compound  system  theory  result
fourth intermediate in the aqueous cleavage of the Si-N bond of Si(NH2)2(OH)-NHSiH3 (a cluster model of silicon nitride) by HF with acetic acid  3 further explicit waters, etchant at 1 mol/L, its parts already together, associative path; at this point: adduct  ωB97M-V/SMD//B3LYP-D4  bond order (Wiberg) of the Si–N linkage to the departing fragment 0.46; central Si atomic charge (IAO) 1.81 e; IAO atomic charge on the departing N atom -0.94 e; WBI(Si–F, new bond) 0.50
the first transition state in the aqueous cleavage of the Si-N bond of Si(NH2)2F-NHSiH3 (a cluster model of silicon nitride) by water (helped by H3PO4)  3 further explicit waters, etchant at 1 mol/L, associative path; at this point: Si-O forms  ωB97M-V/SMD//B3LYP-D4  bond order (Wiberg) of the Si–N linkage to the departing fragment 0.87; central Si atomic charge (IAO) 1.87 e; IAO atomic charge on the departing N atom -1.18 e; WBI(Si–O, forming) 0.14
the third intermediate in the aqueous cleavage of the Si-N bond of Si(NHSiH3)2F-NHSiH3 (a cluster model of silicon nitride) by water (helped by H2SO4)  3 further explicit waters, etchant at 1 mol/L, its parts already together, associative path; at this point: adduct  ωB97M-V/SMD//B3LYP-D4  bond order (Wiberg) of the Si–N linkage to the departing fragment 0.46; central Si atomic charge (IAO) 1.77 e; IAO atomic charge on the departing N atom -0.91 e
the third transition state in the aqueous cleavage of the Si-N bond of SiH(NH2)2-NHSiH3 (a cluster model of hydrogen-rich nitride or polysilazane) by HF  3 further explicit waters, etchant at 1 mol/L, associative path; at this point: Si-O forms and H transfer  ωB97M-V/SMD//B3LYP-D4  bond order (Wiberg) of the Si–N linkage to the departing fragment 0.76; central Si atomic charge (IAO) 1.57 e; IAO atomic charge on the departing N atom -1.20 e; WBI(Si–O, forming) 0.07
third intermediate in the aqueous cleavage of the Si-N bond of Si(NH2)2F-N(SiH3)2 (a cluster model of silicon nitride) by acid hydrolysis with H3O⁺  3 further explicit waters, etchant at 1 mol/L, associative path; at this point: adduct  ωB97M-V/SMD//B3LYP-D4  bond order (Wiberg) of the Si–N linkage to the departing fragment 0.70; central Si atomic charge (IAO) 1.86 e; IAO atomic charge on the departing N atom -1.35 e; WBI(Si–O, new bond) 0.78
the second transition state in the aqueous cleavage of the Si-N bond of Si(OH)3-NH2 (a cluster model of silicon nitride) by H3PO4  2 further explicit waters, etchant at 1 mol/L, associative path; at this point: Si-N breaks  ωB97M-V/SMD//B3LYP-D4  bond order (Wiberg) of the Si–N linkage to the departing fragment 0.18; central Si atomic charge (IAO) 1.92 e; IAO atomic charge on the departing N atom -0.84 e
second intermediate in the aqueous cleavage of the Si-N bond of Si(NH2)3-NHSiH3 (a cluster model of silicon nitride) by HF2⁻ with NH4⁺  3 further explicit waters, etchant at 1 mol/L, its parts already together, associative path; at this point: adduct  ωB97M-V/SMD//B3LYP-D4  bond order (Wiberg) of the Si–N linkage to the departing fragment 0.53; central Si atomic charge (IAO) 1.77 e; IAO atomic charge on the departing N atom -0.98 e; WBI(Si–F, new bond) 0.49
the second intermediate in the aqueous cleavage of the Si-N bond of Si(NH2)2(OH)-NHSiH3 (a cluster model of silicon nitride) by HCl  3 further explicit waters, etchant at 1 mol/L, its parts already together, associative path; at this point: adduct  ωB97M-V/SMD//B3LYP-D4  bond order (Wiberg) of the Si–N linkage to the departing fragment 0.41; central Si atomic charge (IAO) 1.79 e; IAO atomic charge on the departing N atom -0.93 e
intermediate in the aqueous cleavage of the Si-N bond of SiH2(NH2)-NHSiH3 (a cluster model of hydrogen-rich nitride or polysilazane) by OH⁻  3 further explicit waters, etchant at 1 mol/L, associative path; at this point: adduct  ωB97M-V/SMD//B3LYP-D4  bond order (Wiberg) of the Si–N linkage to the departing fragment 0.74; central Si atomic charge (IAO) 1.26 e; IAO atomic charge on the departing N atom -1.18 e; WBI(Si–O, new bond) 0.43
the intermediate in the aqueous cleavage of the Si-N bond of Si(NH2)2(OH)-N(SiH3)2 (a cluster model of silicon nitride) by OH⁻  3 further explicit waters, etchant at 1 mol/L, associative path; at this point: adduct  ωB97M-V/SMD//B3LYP-D4  bond order (Wiberg) of the Si–N linkage to the departing fragment 0.65; central Si atomic charge (IAO) 1.74 e; IAO atomic charge on the departing N atom -1.32 e
second transition state in the aqueous cleavage of the Si-N bond of SiF3-N(SiH3)2 (a cluster model of silicon nitride) by acid hydrolysis with H3O⁺  3 further explicit waters, etchant at 1 mol/L, associative path; at this point: 2 H transfers  ωB97M-V/SMD//B3LYP-D4  bond order (Wiberg) of the Si–N linkage to the departing fragment 0.78; central Si atomic charge (IAO) 1.97 e; IAO atomic charge on the departing N atom -1.33 e
intermediate in the aqueous cleavage of the Si-N bond of Si(OH)3-N(SiH3)2 (a cluster model of silicon nitride) by water (helped by NH4⁺)  3 further explicit waters, etchant at 1 mol/L, associative path; at this point: adduct  ωB97M-V/SMD//B3LYP-D4  bond order (Wiberg) of the Si–N linkage to the departing fragment 0.41; central Si atomic charge (IAO) 1.85 e; IAO atomic charge on the departing N atom -1.09 e